Computed values

cubic hafnium metal (Fm-3m), $\mathrm{C_{i}}^{×}$ defect, 27-atom cell, from the pure elements by DFT (PBE) → E$_{form}$ -1.98 eV